{"formula": "zinc-blende SiGe", "sg": "F-43m", "case": "Si vacancy defect paired with substitutional Ga on the Si site, an ordered alloy, charge 0, spin 1/2, about C1 symmetry, nucleus: Si with 4 Ge at 2.39 to 2.42 Å, 6.0 Å from the atom with the most spin", "xc": "PBEsol on HSE06 geometries", "remark": "the isotropic part lacks core polarization", "isotropic ²⁹Si hyperfine coupling a [MHz]": -10.1, "axial ²⁹Si hyperfine coupling b (A∥ = a + 2b) [MHz]": -3.20}
{"formula": "amorphous ZrSiO4", "case": "one triplet O2 molecule, at one cell's bottleneck, in a ring of 5 Zr, 4 Si and 9 O atoms, centred 2.01 Å from the nearest atom of the undisturbed glass, closest contact O to O 2.44 Å", "xc": "r2SCAN+rVV10", "remark": "not checked against measurements; a learned potential made the glass; bonds of the glass change; the search can miss sites where the gas takes an electron or reacts", "barrier to permeation (highest point of the easiest path through the glass, relative to the free gas) [eV]": 0.99, "barrier to diffusion (highest point of the easiest path through the glass, relative to the lowest site) [eV]": 0.94, "zero-point correction to the barrier to permeation [eV]": 0.05}
{"formula": "bare molybdenum (110) substrate", "case": "band of the antisymmetric C-H stretch of CH3 bonded to three Mo (one mode per cell) at the reacting site after the step GaMe3 → GaMe2* + Me*, simulation cell of 1.1 nm²", "xc": "DFT-PBEsol", "remark": "the product may have lower forms", "mean length of the stretching bonds [Å]": 1.135}
{"formula": "slab model of the tetragonal Hf0.5Zr0.5O2 (101) surface (P42/nmc, free-standing, 6 cation layers)", "case": "Miller indices for a 3.6 × 3.6 × 5.2 Å cell, alternating Hf and Zr planes, unpassivated, 1 Ca_Hf + 1 V_O per 45 Å² cell, dopants in the subsurface cation layer", "xc": "LDA on r2SCAN+rVV10 geometries", "remark": "the same calculation in r2SCAN+rVV10 missed its lab check; the doped film is only metastable; the doped film is only metastable with the dopants in the middle; includes a rearrangement of a face with the dopants in the middle", "segregation energy from the film's middle (negative if favorable) [eV per Ca]": -0.878}
{"formula": "Ge_Ga with added H near the a-HfO2/a-InGaZnO4 interface", "case": "2.9 Å from interface 1 on the amorphous InGaZnO4 side", "xc": "HISS", "remark": "one site in one model; the glass itself may hold the carrier; includes a wider rearrangement of the stack; the same calculation in HSE06 missed its lab check", "transition level above valence band of amorphous InGaZnO4 (+2/0) [eV]": 3.47}
{"formula": "the reaction Ru(cod)(CO)3* → Ru(CO)3* + cod* on Ru(0001) precovered with 7.5 O per nm²", "case": "1.59 nm² cell, cod: 1,5-cyclooctadiene", "xc": "rev-vdW-DF2", "remark": "this method missed its lab check on clean surfaces' barriers; the barrier may be far too high, as the path may not begin at the reactant's lowest pose; only an estimate, as no saddle converged", "energy of the transition state relative to the gas-phase reactant [eV]": -0.87, "energy of the transition state less that on the clean surface, both relative to the gas [eV]": 1.04}
{"formula": "the aqueous cleavage of the Si-O bond of Si(OH)3-OSi(OH)3 (a cluster model of SiO2) by HF", "case": "3 further explicit waters, etchant at 1 mol/L, associative path", "xc": "LC-ωPBE-D3(BJ)/SMD//B3LYP-D4", "remark": "this method missed its lab check", "Gibbs energy of the reactant complex relative to the separated reactants (25 °C) [kJ/mol]": 12.5}
{"formula": "HCHO* dissociation to CH2* + O* over Si-terminated HfSi(210) (lattice constants b < c < a)", "xc": "r2SCAN+rVV10//rev-vdW-DF2", "remark": "the same calculation in rev-vdW-DF2 missed its lab check", "activation barrier from the adsorbed reactant [eV]": 0.87, "energy of the transition state relative to the gas-phase reactant [eV]": -1.21}
{"formula": "cubic ZrN", "sg": "Fm-3m", "case": "one P atom captured by the N monovacancy, nearest neighbors of P: 6 Zr", "xc": "RPBE on rescaled r2SCAN geometries", "remark": "not checked against measurements", "binding energy of interstitial P to the vacancy (positive if they attract, without zero-point energy) [eV]": 5.39, "binding energy of interstitial P to the vacancy (positive if they attract, with zero-point energy from r2SCAN) [eV]": 5.39}
{"formula": "dried amorphous SiO2, with strained, exposed Si and 1.4 free OH per nm²", "case": "N atom (bonded to 2 C and Si, and to Si of the surface) of intact adsorbed SiH(NMe2)3, coverage 0.69 per nm²", "xc": "r2SCAN ΔSCF on r2SCAN+rVV10 geometries", "remark": "not checked against measurements; one small patch, and a learned potential made the glass; the surface is metastable, as it has a lower form; at best metastable, as a reacted form is lower", "core-level N 1s binding-energy shift (relative to N bonded to 2 C and Si in gaseous SiH(NMe2)3) [eV]": 2.46, "initial-state part of the N 1s shift (relative to N bonded to 2 C and Si in gaseous SiH(NMe2)3) [eV]": 3.47, "final-state (screening) part of the N 1s shift (relative to N bonded to 2 C and Si in gaseous SiH(NMe2)3) [eV]": -1.01}
{"formula": "the Σ5 (310)[001] symmetric tilt grain boundary in fcc Ir", "case": "pulled along its normal at 0 K with the lateral lattice held, 44-site bicrystal 3.9 Å across at its narrowest with boundaries 14 Å apart, 450 eV cutoff", "xc": "DFT (r2SCAN)", "remark": "not checked against measurements; usually a few % past an instability", "ideal tensile strength (the highest normal stress) [GPa]": 35.2}
{"formula": "(0001) surface of InN, hydrogen-terminated away from the reaction site", "case": "reaction GaCH3(g) + NH2* → NH(GaH(CH3))* (insertion in a surface bond) at a surface In atom, θ(H) = 3/4, H adsorbed on a neighbouring In atom, in-plane cell area 1.30 nm²", "xc": "r2SCAN+rVV10", "remark": "not checked against measurements; the path was followed in a higher electronic state; the surface rearranged as it relaxed", "transition-state energy (relative to the separated reactants) [eV]": -1.06, "reverse barrier [eV]": 0.76}
{"formula": "a shorted capacitor of polar (Pca21) HfO2 (001) between Ti-ended TiN(111) electrodes", "case": "8 cation planes thick, rock-salt TiN strained to fit the film, abrupt single-domain model, polarization counted from cubic fluorite, with 1/2 O added and 1/2 H added for each outermost cation at its top interface, polarized away from the top interface", "xc": "PBEsol on r2SCAN+rVV10 geometries", "remark": "the same calculation in HSE06 missed its lab check", "electron barrier (interface that the polarization points away from) [eV]": 0.94, "electron barrier (interface that the polarization points toward) [eV]": 1.08, "hole barrier (interface that the polarization points away from) [eV]": 3.45, "hole barrier (interface that the polarization points toward) [eV]": 3.31}
{"formula": "C on Si's site near the interface of SiO2 on the polar faces of 4H-SiC (model 3)", "case": "5.1 Å into the amorphous SiO2 from interface 1, the Si face, (0001), of 4H-SiC against SiO2, at a site bonded to 4 O", "xc": "HISS", "remark": "one site in one model; the same calculation in HSE06 missed its lab check", "transition level above valence band of 4H-SiC (0/-1) [eV]": 3.62}
{"formula": "oxygen vacancy in amorphous In–Zn–O (In:Zn = 2:1)", "case": "model 2 (168 atoms/cell)", "xc": "HISS + transition-state theory with r2SCAN prefactors", "remark": "a learned potential made the glass; not checked against measurements", "log10 of the diffusivity's Arrhenius prefactor in cm²/s (charge +2, 100 to 400 °C)": 0.0}
{"formula": "β-Ga2O3", "case": "H in an interstitial position paired with a Ga vacancy defect, Ga site with 4 O ligands, mean bond length 1.84 Å, net spin moment 2 μB when the charge is +2 and 1 μB when it is +1", "xc": "DFT (r2SCAN)", "remark": "the same atoms are lower as another defect; such energies were too low in their lab check", "vertical emission energy if radiative (electron capture at charge +2) [eV]": 0.59}
{"formula": "the aqueous reaction SiHF2(SiH3) + S(O)2(OH)(OOH) → SiHF2(OSiH3) + H2SO4", "case": "undissociated molecules at 1 mol/L in pure water, no explicit solvent", "xc": "LC-ωPBE-D3(BJ)/SMD//B3LYP-D4", "remark": "checked against only a few measurements", "Gibbs energy of reaction at 25 °C [kJ/mol]": -566.1}
{"formula": "hexagonal NbSi2", "sg": "P6222", "case": "unsupported (10-10) film with a thickness of 0.79 nm, made, 11 atomic layers, symmetric Si termination, as-cut d12 = 0.66 Å to the subsurface Si layer, T = 300 K, I ∥ [0001]", "xc": "DFT (r2SCAN)", "remark": "not checked against measurements", "ballistic conductance per width [G₀/nm]": 3.84, "ballistic conductance per cross-sectional area [×10¹⁵ S/m²]": 0.379, "ratio to the bulk's ballistic conductance per area": 1.12, "ratio to the bulk's conductivity (at the same constant relaxation time)": 0.491}
{"formula": "clean Ge(100)-p(2×2) with buckled dimers", "case": "C atom (bonded to O and Co; one of 5 alike) of intact adsorbed dicobalt hexacarbonyl tert-butylacetylene, θ = 0.78 nm⁻²", "xc": "r2SCAN ΔSCF on r2SCAN+rVV10 geometries", "remark": "not checked against measurements; partly dissociated, with a bond stretched by over 18%", "initial-state part of the C 1s shift (relative to C bonded to O and Co in gaseous CCTBA, a mean over 6 such atoms) [eV]": 0.27}
{"formula": "non-crystalline In-Ga oxide of metal composition In:Ga = 1:2", "case": "O atom (neighbours Ga at 1.79 Å (which has 4 O), Ga at 1.89 Å (5 O), Ga at 2.00 Å (6 O)), no defects, quench #2, broadening = 1 eV, energy calibrated to expt. ZnO peak", "xc": "LAK with a full core hole on r2SCAN geometries", "remark": "such values missed their lab check; a learned potential made the glass", "onset of the O K-edge absorption (where the cross-section reaches 0.25 Mb) [eV]": 532.63, "centroid of the O K-edge absorption (over 528 to 548 eV) [eV]": 538.79, "peak energy of the O K-edge absorption (1st of 3 peaks) [eV]": 534.8, "peak energy of the O K-edge absorption (2nd of 3 peaks) [eV]": 538.2, "peak energy of the O K-edge absorption (3rd of 3 peaks) [eV]": 541.1}
{"formula": "non-crystalline Ga-Zn oxide of metal composition Ga:Zn = 5:1", "case": "O atom (bonded to 3 Ga at 1.85 to 1.95 Å) (the lower in coupling of 2 such), pristine structure from quench run 8", "xc": "r2SCAN with semicore states", "remark": "such values missed their lab check; a learned potential made the glass", "quadrupole coupling C_Q of ¹⁷O [MHz]": 5.15}
{"formula": "gaseous SnCl2I", "case": "name: dichloroiodotin", "xc": "binary-encounter-Bethe (BEB) theory on G0W0 levels//ωB97X-D3(BJ)", "remark": "not checked against measurements", "electron-impact ionization rate coefficient (Maxwellian electrons, kT = 2 eV) [m³/s]": 5.6e-16, "electron-impact ionization rate coefficient (Maxwellian electrons, kT = 3 eV) [m³/s]": 4.5e-15, "electron-impact ionization rate coefficient (Maxwellian electrons, kT = 5 eV) [m³/s]": 2.8e-14, "electron-impact ionization rate coefficient (Maxwellian electrons, kT = 10 eV) [m³/s]": 1.3e-13}
{"formula": "OOH adsorbed on Rh(111) precovered with 1.9 (MeCp) per nm²", "case": "1.57 nm² cell", "xc": "optB88-vdW//rev-vdW-DF2", "remark": "the same calculation in rev-vdW-DF2 missed its lab check on clean surfaces; an adsorbed state may be short-lived", "formation energy (against H2O(g) and H2(g)) [eV]": 2.72}
{"formula": "fluorinated (-111) surface of monoclinic HfO2 with 18.3 F atoms per nm²", "case": "Zr atom (bonded to 4 N, and to 2 F of the surface) of intact adsorbed Zr(NMe2)4, θ = 0.76 nm⁻²", "xc": "PBEsol ΔSCF on r2SCAN+rVV10 geometries", "remark": "not checked against measurements; the surface is metastable, as it has a lower form; a bond of the surface opens; less sure for a transition metal in a compound", "core-level Zr 3d5/2 binding-energy shift (relative to Zr bonded to 4 N in gaseous Zr(NMe2)4) [eV]": 2.47}
{"formula": "ZrHfO4", "sg": "Pc", "case": "substitutional Y on the Zr site paired with substitutional Ti on the Hf site, polar orthorhombic phase, Hf and Zr in alternate (001) planes, charge 0, spin 1/2, about C1 symmetry, nucleus: Zr with 7 O at 1.98 to 2.29 Å, 3.15 Å from the atom with the most spin", "xc": "r2SCAN on HSE06 geometries", "remark": "a lower, rearranged state exists", "net spin on the atom (in its Voronoi cell) [electrons]": -0.006}
{"formula": "(Zn, Sn) co-doped layered hexagonal AlN with 4.17% Zn and 4.17% Sn on the cation sites, layers held flat", "case": "unstressed, disorder represented by a single Al44Zn2Sn2N48 quasirandom cell", "xc": "DFT (r2SCAN)", "remark": "not checked against measurements", "energy relative to the wurtzite phase [meV per formula unit]": 256.7}
{"formula": "substitutional Cl–V_Al pair diffusion along the Σ3 (112)[1-10] symmetric tilt grain boundary in CsCl-type IrAl", "xc": "DFT (r2SCAN)", "remark": "not checked against measurements", "segregation energy from the same defect in bulk IrAl (negative if bound) [eV]": -0.43}
{"formula": "oxygen interstitial defect in amorphous In-Ga-Zn oxide of metal composition In:Ga:Zn = 3:2:1", "case": "site whose relaxed q = 0 state is a peroxy group, bonds in Å: first O to Ga 1.88 and In 2.26, second O to In 2.10 and 2.24", "xc": "DFT (r2SCAN)", "remark": "a learned potential made the glass; not checked against measurements, and a related check on crystals missed; a single hole may be bound too weakly; one site in one model", "effective correlation energy U [eV]": -0.20}
{"formula": "bixbyite In2O3", "sg": "Ia-3", "case": "C on O's site next to W on In's site, charge +1, on the In site with 6 O at 2.13 to 2.23 Å, atom: O with 1 W at 1.94 Å and 3 In at 2.26 to 2.39 Å, 1.9 Å from the defect", "xc": "PBEsol ΔSCF on r2SCAN geometries", "remark": "such values missed their lab check", "core-level O 1s binding-energy shift (relative to the perfect crystal) [eV]": 0.90}
{"formula": "the reactant complex of the gas-phase protolysis WO(OH)2F2 + H2O → WO(OH)3F + HF", "case": "singlet", "xc": "ωB97X-D3(BJ)", "W-F distance (bond that the reaction breaks) [Å]": 1.90, "W-F Mayer bond order (bond that the reaction breaks)": 0.94, "H-O distance (bond that the reaction breaks) [Å]": 0.97, "H-O Mayer bond order (bond that the reaction breaks)": 0.96, "W-O distance (bond that the reaction forms) [Å]": 2.42, "W-O Mayer bond order (bond that the reaction forms)": 0.26}
{"formula": "aqueous H2O2 with HF oxidizing the Ge-Ge bond of the germanium model cluster GeH(GeH3)2-GeH3", "case": "+3 explicit H2O, [preassociated etchant] = 1 M, one-step oxidation", "xc": "ωB97M-V/SMD//B3LYP-D4", "remark": "this method missed its lab check", "electronic energy of the reactant complex relative to the separated reactants [kJ/mol]": -29.3, "electronic energy of the product complex relative to the separated reactants [kJ/mol]": -385.3}
{"formula": "Ti", "sg": "P63/mmc", "case": "open step along [1-100] on the (0001) surface, unreconstructed, one layer high, from the vicinal (11-29) surface with terraces 6.5 Å wide, mean of two alternating steps", "xc": "LDA on rescaled PBEsol geometries", "remark": "the same calculation in r2SCAN+rVV10 missed its lab check", "step formation energy per period [meV]": 543, "step formation energy per length [meV/Å]": 109.4}